Calculated properties

Formula	Space group	Case	Theory	Remark	²⁹Si isotropic hf coupling (Axx + Ayy + Azz)/3 [MHz]	²⁹Si dipolar hyperfine coupling T (A∥ = a_iso + 2T) [MHz]
4H-SiC	P63mc	Ir on Si's site, 4H polytype, charge 0, spin 1/2, on the hexagonal site of Si, about Cs symmetry, nucleus: Si with 4 C at 1.88 to 1.90 Å, 3.1 Å from the atom with the most spin, mean of 2 alike	PBEsol on HSE06 geometries	the isotropic part lacks core polarization	-11.9	-0.79
HfSiO4	I41/amd	N on O's site next to Ti on Hf's site, charge 0, spin 1/2, about Cs symmetry, nucleus: Si with 3 O at 1.62 to 1.63 Å and 1 N at 1.73 Å, 1.73 Å from the atom with the most spin	PBEsol on HSE06 geometries	the isotropic part lacks core polarization	29.0	1.06
diamond cubic silicon	-	cobalt–gallium complex (Coᵢ–Ga_Si), charge 0, spin 1, about C3v symmetry, nucleus: Si with 4 Si at 2.35 to 2.36 Å, 4.52 Å from the atom with the most spin, mean of 3 alike	PBEsol on HSE06 geometries	the isotropic part lacks core polarization	-3.68	-0.64
zinc-blende SiGe	F-43m	interstitial Mn, an ordered alloy, charge 0, spin 3/2, about C3v symmetry, nucleus: Si with 4 Ge at 2.39 to 2.48 Å and 1 Mn at 2.45 Å, 2.45 Å from the atom with the most spin, mean of 3 alike	DD-PBE0 on HSE06 geometries	the ground state is unsure; the isotropic part lacks core polarization	20.4	1.59
hexagonal gallium nitride	-	nitrogen–silicon complex (Nᵢ–Si_Ga), charge +1, spin 1/2, about Cs symmetry, nucleus: Si with 4 N at 1.69 to 1.78 Å, part of the defect, 2.61 Å from the atom with the most spin	PBEsol on HSE06 geometries	the isotropic part lacks core polarization	-102	-8.36
zircon-type ZrSiO₄	-	vacancy–lanthanum complex (VO–LaZr), charge +2, spin 1/2, about C1 symmetry, nucleus: Si with 4 O at 1.60 to 1.65 Å, 1.65 Å from the atom with the most spin	DD-PBE0 on HSE06 geometries	the defect's images may have set the spin's place; the isotropic part lacks core polarization	25.9	-0.92
hexagonal germania	-	yttrium–silicon complex (YGe–SiGe), charge 0, spin 1/2, about C1 symmetry, nucleus: Si with 4 O at 1.58 to 1.64 Å, part of the defect, 3.66 Å from the atom with the most spin	DD-PBE0 on HSE06 geometries	a lower, rearranged state exists; the isotropic part lacks core polarization	0.32	-0.30
β-silicon nitride	P6₃/m	selenium substitutional on nitrogen (SeN), charge -2, spin 1/2, on the N site with 3 Si at a mean 1.74 Å, about C1 symmetry, nucleus: Si with 3 N at 1.78 to 1.85 Å and 1 Si at 2.45 Å, 3.03 Å from the atom with the most spin	r2SCAN on HSE06 geometries	this charge is never the stable one; the isotropic part lacks core polarization	15.2	-10.1
alpha-quartz silica	-	sulfur–germanium complex (SO–GeSi), charge +1, spin 1/2, about C1 symmetry, nucleus: Si with 3 O at 1.58 to 1.59 Å and 1 S at 2.18 Å, 2.18 Å from the atom with the most spin	DD-PBE0 on HSE06 geometries	the isotropic part lacks core polarization	21.0	0.55
ordered Hf₀.₅Zr₀.₅O₂	Pc	silicon–scandium complex (SiHf–ScHf), polar orthorhombic phase, Hf and Zr in alternate (001) planes, charge 0, spin 1/2, about C1 symmetry, nucleus: Si with 6 O at 1.76 to 1.88 Å, part of the defect, 1.76 Å from the atom with the most spin	r2SCAN on HSE06 geometries	a lower, rearranged state exists; the isotropic part lacks core polarization	31.2	-0.54
theta-aluminum oxide	-	silicon–silicon complex (SiAl–SiAl), charge +1, spin 1/2, on the Al site with 4 O at a mean 1.77 Å and the Al site with 4 O at a mean 1.77 Å, about Cs symmetry, nucleus: Si with 4 O at 1.67 to 1.73 Å, part of the defect and with the most spin, mean of 2 alike	HSE06	this charge is never the stable one; the isotropic part lacks core polarization	-303	-25.9
sinoite (disilicon dinitride oxide)	-	nickel substitutional on silicon (NiSi), charge +1, spin 5/2, about C1 symmetry, nucleus: Si with 1 O at 1.61 Å and 3 N at 1.71 to 1.75 Å, 3.04 Å from the atom with the most spin, mean of 2 alike	DD-PBE0 on HSE06 geometries	the isotropic part lacks core polarization	5.27	-0.23